First-principles data

compound	system	theory	remark	result
low-density amorphous structure of InGaZnO4 at 4.75 grams per cubic centimetre	O atom (bonded to 2 In and 1 Ga at 1.80 to 2.29 Å), defect-free, melt-quenched sample 6	r2SCAN with semicore states	such values missed their lab check; a learned potential made the glass	nuclear quadrupole coupling constant C_Q of ¹⁷O -5.03 MHz
amorphous Ga-Zn-O with Ga:Zn = 1:5	O atom (bonded to 1 Ga and 3 Zn; 3.18 Å from the defect) at an O vacancy (charge 0; the missing O was bonded to 4 Zn; nearest metals Zn at 1.4 Å, Zn at 1.9 Å, Zn at 1.9 Å, Ga at 3.3 Å and Zn at 3.5 Å)	DFT (r2SCAN)	such values missed their lab check; a learned potential made the glass	nuclear quadrupole coupling constant C_Q of ¹⁷O -2.53 MHz; EFG asymmetry parameter η 0.67
amorphous In-Ga-Zn-O (In:Ga:Zn = 2:1:2)	O atom (bonded to 1 In and 2 Ga; 2.93 Å from the defect) at an O vacancy holding two H (charge +2; as one H on metal and a hydroxyl; the missing O was bonded to 2 In and 2 Zn; nearest metals In at 2.2 Å, In at 2.6 Å, Zn at 2.7 Å, Zn at 3.0 Å and In at 3.8 Å)	DFT (r2SCAN)	such values missed their lab check; a learned potential made the glass; the structure isn't a minimum in HSE06	nuclear quadrupole coupling constant C_Q of ¹⁷O 3.11 MHz; EFG asymmetry parameter η 0.87
amorphous In-Ga-Zn-O (In:Ga:Zn = 2:2:1)	O atom (bonded to 1 In, 1 Ga and 1 Zn at 1.83 to 2.18 Å), defect-free, melt-quenched sample 8	r2SCAN with semicore states	such values missed their lab check; a learned potential made the glass; the sign means little, as η is near 1	nuclear quadrupole coupling constant C_Q of ¹⁷O -3.03 MHz
amorphous In-Ga-Zn-O (In:Ga:Zn = 4:2:3)	O atom (bonded to 3 In and 1 Zn; 3.31 Å from the defect) at an O vacancy holding one H (charge +1; as H on metal; the missing O was bonded to 1 In, 1 Ga and 2 Zn; nearest metals Zn at 1.8 Å, Zn at 2.1 Å, In at 2.5 Å, Ga at 2.9 Å and Zn at 3.4 Å)	LAK on r2SCAN geometries	such values missed their lab check; a learned potential made the glass; the sign means little, as η is near 1	nuclear quadrupole coupling constant C_Q of ¹⁷O -1.87 MHz
amorphous Ga-Zn-O with Ga:Zn = 2:1	O atom (bonded to 2 Ga and 1 Zn; 3.30 Å from the defect) at interstitial H (charge +1; as a hydroxyl; nearest metals Ga at 2.4 Å, Zn at 2.5 Å, Ga at 2.7 Å, Ga at 2.8 Å and Zn at 2.8 Å)	HSE06 on r2SCAN geometries	such values missed their lab check; a learned potential made the glass	nuclear quadrupole coupling constant C_Q of ¹⁷O 6.05 MHz
amorphous In-Zn oxide (In:Zn = 1:1)	O atom (bonded to 2 In and 2 Zn; 3.04 Å from the defect) at interstitial H (charge -1; as H on metal; nearest metals In at 1.8 Å, Zn at 2.3 Å, Zn at 2.6 Å, Zn at 2.7 Å and In at 3.2 Å)	DFT (r2SCAN)	such values missed their lab check; a learned potential made the glass; usually not the lowest form at this charge	nuclear quadrupole coupling constant C_Q of ¹⁷O -1.31 MHz; EFG asymmetry parameter η 0.26
amorphous In-Ga-Zn oxide (In:Ga:Zn = 5:1:6)	O atom (bonded to 2 In and 1 Ga; 2.47 Å from the defect) at an O vacancy holding one H (charge -1; as H on metal; the missing O was bonded to 3 In; nearest metals In at 1.9 Å, In at 2.2 Å, In at 2.4 Å, In at 2.5 Å and Ga at 3.6 Å)	HSE06 on r2SCAN geometries	such values missed their lab check; a learned potential made the glass; it may ionize in a larger cell; metals trap two of the electrons, and in HSE06 such forms are almost never as stable as charge +1; includes a lasting rearrangement of the glass	nuclear quadrupole coupling constant C_Q of ¹⁷O 5.41 MHz
amorphous Ga-Zn-O with Ga:Zn = 1:2	O atom (bonded to 2 Ga and 1 Zn; 2.75 Å from the defect) (the higher in coupling of 2 such) at an O vacancy (charge +2; the missing O was bonded to 1 Ga and 2 Zn; nearest metals Zn at 2.1 Å, Ga at 2.5 Å, Zn at 2.5 Å, Ga at 2.6 Å and Ga at 3.7 Å)	HSE06 on r2SCAN geometries	such values missed their lab check; a learned potential made the glass	nuclear quadrupole coupling constant C_Q of ¹⁷O 5.31 MHz
amorphous In-Ga-Zn-O (In:Ga:Zn = 3:1:2)	O atom (bonded to 2 In and 1 Ga; 3.37 Å from the defect) at interstitial H (charge -1; as a hydroxyl; nearest metals In at 2.4 Å, In at 2.5 Å, Ga at 2.6 Å, Zn at 2.7 Å and Zn at 2.8 Å)	DFT (r2SCAN)	such values missed their lab check; a learned potential made the glass; metals trap two of the electrons, and in HSE06 such forms are almost never as stable as charge +1	nuclear quadrupole coupling constant C_Q of ¹⁷O 4.30 MHz; EFG asymmetry parameter η 0.73
amorphous In-Ga-Zn-O (In:Ga:Zn = 1:1:4)	O atom (bonded to 1 Ga and 2 Zn; 3.89 Å from the defect) at interstitial H (charge +1; as a hydroxyl; nearest metals Zn at 2.3 Å, Ga at 2.5 Å, Zn at 2.5 Å, In at 2.6 Å and Zn at 2.9 Å)	LAK on r2SCAN geometries	such values missed their lab check; a learned potential made the glass; includes a lasting rearrangement of the glass; the sign means little, as η is near 1	nuclear quadrupole coupling constant C_Q of ¹⁷O -3.10 MHz
amorphous In-Ga-Zn-O (In:Ga:Zn = 4:1:1)	O atom (bonded to 2 In and 1 Ga; 2.61 Å from the defect) at an O vacancy holding two H (charge 0; as two H on metals; the missing O was bonded to 3 In and 1 Ga; nearest metals In at 2.2 Å, In at 2.2 Å, In at 2.2 Å, Ga at 2.3 Å and In at 3.1 Å)	DFT (r2SCAN)	such values missed their lab check; a learned potential made the glass	nuclear quadrupole coupling constant C_Q of ¹⁷O 4.83 MHz; EFG asymmetry parameter η 0.43
amorphous In-Ga-Zn-O (In:Ga:Zn = 1:1:2)	O atom (bonded to 1 In, 1 Ga and 2 Zn at 1.98 to 2.17 Å), defect-free, melt-quenched sample 2	LAK on r2SCAN geometries	such values missed their lab check; a learned potential made the glass	nuclear quadrupole coupling constant C_Q of ¹⁷O 2.53 MHz
amorphous In-Ga-Zn oxide (In:Ga:Zn = 2:3:1)	O atom (bonded to 1 In and 3 Ga at 1.94 to 2.20 Å), defect-free, quenched sample 2	LAK on r2SCAN geometries	such values missed their lab check; a learned potential made the glass	nuclear quadrupole coupling constant C_Q of ¹⁷O 2.09 MHz
amorphous In-Ga-O with In:Ga = 3:1	O atom (bonded to 4 In; 3.64 Å from the defect) at an O vacancy holding two H (charge +2; as one H on metal and a hydroxyl; the missing O was bonded to 1 In and 2 Ga; nearest metals Ga at 1.7 Å, Ga at 2.2 Å, In at 2.4 Å, In at 3.2 Å and Ga at 3.4 Å)	DFT (r2SCAN)	such values missed their lab check; a learned potential made the glass; includes a lasting rearrangement of the glass	nuclear quadrupole coupling constant C_Q of ¹⁷O 3.16 MHz; EFG asymmetry parameter η 0.35
amorphous In-Ga-Zn-O (In:Ga:Zn = 3:1:1)	O atom (bonded to 3 In and 1 Zn; 3.75 Å from the defect) at an O vacancy (charge 0; the missing O was bonded to 3 In and 1 Ga; nearest metals In at 2.1 Å, In at 2.1 Å, Ga at 2.2 Å, In at 2.4 Å and In at 2.6 Å)	HSE06 on r2SCAN geometries	such values missed their lab check; a learned potential made the glass; it may ionize in a larger cell	nuclear quadrupole coupling constant C_Q of ¹⁷O 2.38 MHz
amorphous In-Ga-O with In:Ga = 1:1	O atom (bonded to 4 In; 2.77 Å from the defect) at an O vacancy holding two H (charge +2; as one H on metal and a hydroxyl; the missing O was bonded to 1 In and 2 Ga; nearest metals Ga at 1.6 Å, In at 2.1 Å, Ga at 2.7 Å, Ga at 3.0 Å and In at 3.2 Å)	LAK on r2SCAN geometries	such values missed their lab check; a learned potential made the glass; the sign means little, as η is near 1	nuclear quadrupole coupling constant C_Q of ¹⁷O 1.88 MHz
amorphous In-Ga-Zn-O (In:Ga:Zn = 2:1:1)	O atom (bonded to 2 In and 2 Ga; to 1 In and 2 Ga without the defect; 3.84 Å from the defect) at interstitial H (charge -1; as a hydroxyl; nearest metals In at 2.5 Å, In at 2.7 Å, Zn at 2.8 Å, Zn at 2.8 Å and In at 2.9 Å)	HSE06 on r2SCAN geometries	such values missed their lab check; a learned potential made the glass; the structure isn't a minimum in HSE06; metals trap two of the electrons, and in HSE06 such forms are almost never as stable as charge +1; includes a lasting rearrangement of the glass	nuclear quadrupole coupling constant C_Q of ¹⁷O 2.64 MHz
amorphous In-Ga-Zn oxide (In:Ga:Zn = 1:2:1)	O atom (bonded to 1 In, 1 Ga and 1 Zn at 1.79 to 2.11 Å), defect-free, quenched sample 1	LAK on r2SCAN geometries	such values missed their lab check; a learned potential made the glass	nuclear quadrupole coupling constant C_Q of ¹⁷O 5.62 MHz
amorphous In-Zn oxide (In:Zn = 1:3)	O atom (bonded to 3 In and 1 Zn; to 2 In and 1 Zn without the defect; 3.57 Å from the defect) at an O vacancy (charge +2; the missing O was bonded to 4 In; nearest metals In at 2.2 Å, In at 2.5 Å, In at 2.6 Å, In at 2.6 Å and Zn at 2.9 Å)	LAK on r2SCAN geometries	such values missed their lab check; a learned potential made the glass	nuclear quadrupole coupling constant C_Q of ¹⁷O -2.19 MHz
amorphous In-Ga-Zn-O (In:Ga:Zn = 1:3:2)	O atom (bonded to 1 In and 2 Ga; 2.97 Å from the defect) at an O vacancy holding one H (charge +1; as H on metal; the missing O was bonded to 2 In and 1 Ga; nearest metals Ga at 1.8 Å, In at 2.1 Å, In at 2.2 Å, Ga at 3.1 Å and Ga at 3.2 Å)	LAK on r2SCAN geometries	such values missed their lab check; a learned potential made the glass	nuclear quadrupole coupling constant C_Q of ¹⁷O 5.43 MHz
Ga2O3 (amorphous)	O atom (bonded to 3 Ga; 3.17 Å from the defect) at an O vacancy (charge +2; the missing O was bonded to 3 Ga; nearest metals Ga at 1.7 Å, Ga at 2.0 Å, Ga at 2.0 Å, Ga at 3.0 Å and Ga at 3.5 Å)	HSE06 on r2SCAN geometries	such values missed their lab check; a learned potential made the glass; includes a lasting rearrangement of the glass	nuclear quadrupole coupling constant C_Q of ¹⁷O 5.04 MHz
amorphous In-Ga-O with In:Ga = 1:2	O atom (bonded to 2 In and 1 Ga; 3.52 Å from the defect) at interstitial H (charge -1; as a hydroxyl; nearest metals In at 2.4 Å, In at 2.7 Å, In at 2.7 Å, In at 2.8 Å and In at 3.0 Å)	HSE06 on r2SCAN geometries	such values missed their lab check; a learned potential made the glass; it may ionize in a larger cell; metals trap two of the electrons, and in HSE06 such forms are almost never as stable as charge +1; includes a lasting rearrangement of the glass	nuclear quadrupole coupling constant C_Q of ¹⁷O 5.06 MHz
amorphous Ga-Zn-O with Ga:Zn = 1:1	O atom (bonded to 1 Ga and 2 Zn; 2.69 Å from the defect) at an O vacancy holding one H (charge -1; as H on metal; the missing O was bonded to 2 Ga and 2 Zn; nearest metals Ga at 1.3 Å, Zn at 1.8 Å, Zn at 2.1 Å, Zn at 3.2 Å and Zn at 3.4 Å)	DFT (r2SCAN)	such values missed their lab check; a learned potential made the glass; metals trap two of the electrons, and in HSE06 such forms are almost never as stable as charge +1	nuclear quadrupole coupling constant C_Q of ¹⁷O 4.77 MHz; EFG asymmetry parameter η 0.55